Relaxed structures from a DFT study of these cases:
- the reaction Cu* + CF3COOH(g) → Cu(CF3COO)* + H* (on O) at a top Cu atom (originally bonded to 1 O) on bare Cu2O(111)
- the reaction Cu(CF3COO)* + H* (on O) → Cu vacancy holding 1 H + Cu(CF3COO)(g) at a top Cu atom (originally bonded to 1 O) on bare Cu2O(111)
- the reaction Cu* + CF3COOH(g) → Cu vacancy holding 1 H + Cu(CF3COO)(g) at a top Cu atom (originally bonded to 1 O) on bare Cu2O(111)
- the vacancy left by removing a top Cu atom (originally bonded to 1 O) and putting 1 H in its place on bare Cu2O(111)
- the etch reaction 1/2 Cu2O(s) + CF3COOH(g) → Cu(CF3COO)(g) + 0.5 H2O(g) of bulk Cu2O (Pn-3m)
- a top Cu atom (originally bonded to 1 O) carrying 1 CF3COO (the surface has 1 H on its O atoms) on bare Cu2O(111)

They can include metastable forms and reference structures, such as a clean host or a free molecule. Learned potentials proposed many of the starting structures, and made any amorphous part.

A slab (2 C, 64 Cu, 3 F, 1 H and 34 O atoms), relaxed in r2SCAN+rVV10 with the first 48 atoms held:
104
Lattice="11.9648 0 0 -5.9824 10.3618 0 0 0 27.5" pbc="T T F"
O 3.5 1.739 6
O 9.482 1.739 6
O 0.509 6.92 6
O 6.491 6.92 6
Cu -1.04 2.603 6.627
Cu 4.942 2.603 6.627
Cu -4.031 7.784 6.627
Cu 1.951 7.784 6.627
Cu 3.378 0.077 6.687
Cu 9.361 0.077 6.687
Cu 2.124 2.662 6.716
Cu 8.107 2.662 6.716
Cu 0.387 5.258 6.687
Cu 6.369 5.258 6.687
Cu -0.867 7.843 6.716
Cu 5.116 7.843 6.716
O 0.505 3.472 7.111
O 6.487 3.472 7.111
O -2.486 8.653 7.111
O 3.496 8.653 7.111
Cu -2.011 4.684 7.224
Cu 3.971 4.684 7.224
Cu -5.002 9.865 7.224
Cu 0.98 9.865 7.224
O -0.15 0.395 8.472
O 5.833 0.395 8.472
O -3.141 5.576 8.472
O 2.841 5.576 8.472
Cu 0.05 3.676 8.914
Cu 6.032 3.676 8.914
Cu -2.941 8.857 8.914
Cu 3.041 8.857 8.914
Cu 1.334 1.229 9.211
Cu 4.325 1.218 9.158
Cu 7.316 1.229 9.211
Cu 10.307 1.218 9.158
Cu -1.658 6.41 9.211
Cu 1.334 6.399 9.158
Cu 4.325 6.41 9.211
Cu 7.316 6.399 9.158
Cu 2.772 3.872 9.252
Cu 8.754 3.872 9.252
Cu -0.219 9.053 9.252
Cu 5.763 9.053 9.252
O 2.842 2.11 9.836
O 8.824 2.11 9.836
O -0.149 7.291 9.836
O 5.833 7.291 9.836
O -0.23 3.764 10.748
O 5.635 3.987 10.705
O -3.219 8.997 10.747
O 2.655 9.039 10.726
Cu 4.251 9.851 11.243
Cu 7.248 4.703 11.287
Cu -1.725 9.966 11.304
Cu -0.193 2.04 11.41
Cu 5.65 2.286 11.434
Cu -1.71 4.634 11.427
Cu -3.175 7.251 11.37
Cu 1.204 9.986 11.387
Cu 1.212 4.682 11.471
Cu 4.146 4.807 11.459
Cu 2.625 7.344 11.471
Cu -4.715 9.826 11.458
Cu 2.817 2.014 11.662
Cu 8.552 2.22 11.663
Cu -0.322 7.223 11.66
Cu 5.529 7.445 11.657
O 5.718 0.547 12.031
O 8.767 5.517 12.031
O 11.718 0.321 12.068
O 2.639 5.632 12.18
Cu 10.433 0.58 13.427
Cu 7.558 5.995 13.408
O 2.801 1.91 13.498
O 8.218 2.442 13.486
O -0.509 7.13 13.494
O 5.142 7.755 13.46
Cu -0.361 5.298 13.628
Cu -0.817 10.071 13.64
Cu 1.199 2.812 13.65
Cu 4.107 3.167 13.832
Cu 2.718 0.113 13.886
Cu 9.93 2.959 13.874
Cu 6.78 3.537 13.868
Cu -2.069 8.008 13.934
Cu 6.862 8.276 13.888
Cu 3.599 8.639 13.94
Cu 8.143 0.673 14.01
Cu 2.309 5.401 13.986
Cu 5.237 5.988 13.968
Cu 0.847 8.287 13.955
O -0.364 3.565 14.366
O 5.306 4.305 14.56
O -3.537 8.828 14.57
O 2.107 9.361 14.653
H -0.087 3.773 15.357
O 2.169 5.473 15.82
O 0.474 4.184 16.61
C 1.441 4.954 16.71
C 1.795 5.375 18.16
F 2.96 6.017 18.236
F 0.836 6.193 18.624
F 1.851 4.305 18.958

A slab (2 C, 64 Cu, 3 F, 1 H and 34 O atoms), relaxed in r2SCAN+rVV10 with the first 48 atoms held:
104
Lattice="11.9648 0 0 -5.9824 10.3618 0 0 0 27.5" pbc="T T F"
O 3.5 1.739 6
O 9.482 1.739 6
O 0.509 6.92 6
O 6.491 6.92 6
Cu -1.04 2.603 6.627
Cu 4.942 2.603 6.627
Cu -4.031 7.784 6.627
Cu 1.951 7.784 6.627
Cu 3.378 0.077 6.687
Cu 9.361 0.077 6.687
Cu 2.124 2.662 6.716
Cu 8.107 2.662 6.716
Cu 0.387 5.258 6.687
Cu 6.369 5.258 6.687
Cu -0.867 7.843 6.716
Cu 5.116 7.843 6.716
O 0.505 3.472 7.111
O 6.487 3.472 7.111
O -2.486 8.653 7.111
O 3.496 8.653 7.111
Cu -2.011 4.684 7.224
Cu 3.971 4.684 7.224
Cu -5.002 9.865 7.224
Cu 0.98 9.865 7.224
O -0.15 0.395 8.472
O 5.833 0.395 8.472
O -3.141 5.576 8.472
O 2.841 5.576 8.472
Cu 0.05 3.676 8.914
Cu 6.032 3.676 8.914
Cu -2.941 8.857 8.914
Cu 3.041 8.857 8.914
Cu 1.334 1.229 9.211
Cu 4.325 1.218 9.158
Cu 7.316 1.229 9.211
Cu 10.307 1.218 9.158
Cu -1.658 6.41 9.211
Cu 1.334 6.399 9.158
Cu 4.325 6.41 9.211
Cu 7.316 6.399 9.158
Cu 2.772 3.872 9.252
Cu 8.754 3.872 9.252
Cu -0.219 9.053 9.252
Cu 5.763 9.053 9.252
O 2.842 2.11 9.836
O 8.824 2.11 9.836
O -0.149 7.291 9.836
O 5.833 7.291 9.836
O -0.206 3.751 10.746
O 5.637 3.993 10.711
O 2.626 9.063 10.72
O -3.176 8.971 10.754
Cu 7.229 4.718 11.325
Cu 4.223 9.849 11.26
Cu -1.716 9.98 11.315
Cu -0.156 2.011 11.384
Cu 4.145 4.816 11.431
Cu -3.136 7.223 11.365
Cu -4.677 9.803 11.44
Cu 1.187 10.023 11.393
Cu 5.621 2.307 11.463
Cu -1.685 4.606 11.452
Cu 1.227 4.679 11.474
Cu 2.628 7.367 11.464
Cu 5.587 7.501 11.647
Cu 2.731 1.964 11.659
Cu 8.56 2.231 11.664
Cu -0.272 7.134 11.665
O 11.735 0.271 12.013
O 8.771 5.489 12.026
O 5.702 0.576 12.065
O 2.66 5.649 12.16
Cu 10.541 0.674 13.428
O 2.711 1.82 13.496
O 8.216 2.465 13.487
Cu 7.702 6.021 13.477
O -0.379 6.99 13.507
O 5.282 7.829 13.454
Cu -0.735 9.942 13.61
Cu 4.029 3.094 13.683
Cu 1.103 2.683 13.786
Cu -0.32 5.173 13.801
Cu 2.78 0.022 13.891
Cu 9.951 2.97 13.861
Cu 6.785 3.539 13.878
Cu 5.295 6.045 13.873
Cu 0.947 8.199 13.93
Cu 7.004 8.267 13.929
Cu 3.696 8.675 13.887
Cu 8.193 0.675 13.962
Cu 2.536 5.538 13.99
Cu -1.929 7.875 13.969
O -0.387 3.476 14.406
O 5.214 4.302 14.493
O -3.371 8.735 14.613
O 2.17 9.347 14.579
H 4.85 4.389 15.499
O 2.372 5.566 15.821
O 4.216 4.583 16.707
C 3.106 5.143 16.753
C 2.553 5.388 18.179
F 1.28 5.778 18.167
F 3.282 6.348 18.77
F 2.649 4.277 18.915

A slab (2 C, 64 Cu, 3 F, 1 H and 34 O atoms), relaxed in r2SCAN+rVV10 with the first 48 atoms held:
104
Lattice="11.9648 0 0 -5.9824 10.3618 0 0 0 27.5" pbc="T T F"
O 3.5 1.739 6
O 9.482 1.739 6
O 0.509 6.92 6
O 6.491 6.92 6
Cu -1.04 2.603 6.627
Cu 4.942 2.603 6.627
Cu -4.031 7.784 6.627
Cu 1.951 7.784 6.627
Cu 3.378 0.077 6.687
Cu 9.361 0.077 6.687
Cu 2.124 2.662 6.716
Cu 8.107 2.662 6.716
Cu 0.387 5.258 6.687
Cu 6.369 5.258 6.687
Cu -0.867 7.843 6.716
Cu 5.116 7.843 6.716
O 0.505 3.472 7.111
O 6.487 3.472 7.111
O -2.486 8.653 7.111
O 3.496 8.653 7.111
Cu -2.011 4.684 7.224
Cu 3.971 4.684 7.224
Cu -5.002 9.865 7.224
Cu 0.98 9.865 7.224
O -0.15 0.395 8.472
O 5.833 0.395 8.472
O -3.141 5.576 8.472
O 2.841 5.576 8.472
Cu 0.05 3.676 8.914
Cu 6.032 3.676 8.914
Cu -2.941 8.857 8.914
Cu 3.041 8.857 8.914
Cu 1.334 1.229 9.211
Cu 4.325 1.218 9.158
Cu 7.316 1.229 9.211
Cu 10.307 1.218 9.158
Cu -1.658 6.41 9.211
Cu 1.334 6.399 9.158
Cu 4.325 6.41 9.211
Cu 7.316 6.399 9.158
Cu 2.772 3.872 9.252
Cu 8.754 3.872 9.252
Cu -0.219 9.053 9.252
Cu 5.763 9.053 9.252
O 2.842 2.11 9.836
O 8.824 2.11 9.836
O -0.149 7.291 9.836
O 5.833 7.291 9.836
O -0.265 3.786 10.734
O 5.643 3.984 10.708
O -3.193 9.007 10.749
O 2.636 9.066 10.722
Cu 7.246 4.7 11.302
Cu 4.233 9.867 11.251
Cu -1.721 9.991 11.322
Cu -0.189 2.052 11.382
Cu 1.192 4.683 11.449
Cu 4.16 4.798 11.445
Cu -3.156 7.26 11.364
Cu 2.645 7.354 11.421
Cu -4.695 9.842 11.435
Cu 1.193 10.018 11.398
Cu 5.631 2.309 11.472
Cu -1.736 4.65 11.461
Cu 2.745 2.034 11.665
Cu 8.572 2.23 11.66
Cu -0.323 7.182 11.663
Cu 5.575 7.484 11.665
O 11.724 0.318 12.02
O 5.708 0.578 12.062
O 8.73 5.539 12.063
O 2.653 5.63 12.103
Cu 7.431 6.139 13.292
Cu 10.48 0.696 13.407
O 5.179 7.934 13.436
O 2.71 1.945 13.504
O 8.209 2.484 13.471
O -0.481 7.086 13.501
Cu -0.796 10.057 13.653
Cu 1.091 2.794 13.769
Cu 9.94 3.015 13.829
Cu 4.025 3.184 13.804
Cu 6.777 3.587 13.787
Cu -0.388 5.266 13.773
Cu 2.727 0.142 13.894
Cu 2.38 5.796 13.904
Cu 6.896 8.387 13.915
Cu 3.6 8.757 13.918
Cu 8.142 0.711 13.99
Cu -2.019 7.998 13.95
Cu 0.85 8.275 13.965
Cu 5.179 6.217 14.137
O -0.414 3.567 14.374
O 5.265 4.361 14.607
O -3.471 8.849 14.586
O 2.078 9.401 14.649
H 5.25 4.323 15.573
O 2.141 6.062 15.714
O 4.313 6.525 16.124
C 3.118 6.419 16.436
C 2.761 6.718 17.911
F 1.453 6.879 18.099
F 3.387 7.818 18.335
F 3.17 5.685 18.673

A molecule (2 C, 1 Cu, 3 F and 2 O atoms), relaxed in r2SCAN+rVV10:
8
pbc="F F F"
Cu -1.966 1.562 -1.287
O -0.36 0.295 -1.506
C -0.367 0.26 -0.253
C 0.716 -0.569 0.47
F 1.636 0.262 0.989
F 1.337 -1.411 -0.355
F 0.186 -1.28 1.471
O -1.183 0.882 0.471
